Computed values

[DFT-PBE] Li2TiO3 (lithium titanium oxide) (Cc): formation energy per atom = -2.6 eV atom⁻¹ [experiment: Li2TiO3 (A): formation enthalpy = -1670.7 kJ/mol (298 K)]
[DFT (r2SCAN)] Tl3VO4 (R3m): formation energy per atom = -1.7 eV atom⁻¹
[DFT (r2SCAN)] intermetallic LuVOs2 (Pm-3m): formation energy per atom = -0.3 eV atom⁻¹
[DFT (r2SCAN)] Ba3Hf2Ta2O12 (barium hafnium tantalum oxide) (P-4m2): formation energy per atom = -3.5 eV atom⁻¹